Crystal & Case & Functional & Remark & Shortest bond length Si-Co [Å] & Longest bond length Si-Co [Å] & Shortest bond length Si-Si [Å] & Longest bond length Si-Si [Å] & Bond length Si-C (to the adsorbate) [Å] \\
\hline
bare CoSi2(111), ending in a Si-Co-Si trilayer & surface Si atom (bonded to 3 Co and 2 Si, and to C of the adsorbate; 0.1 Å below the adsorbate-free surface's top heavy atom) beside intact adsorbed CF3COOH, coverage 0.91 per nm² & r2SCAN+rVV10 & at best metastable, as a reacted form is lower & 2.32 & 2.41 & 2.50 & 2.51 & 2.03 \\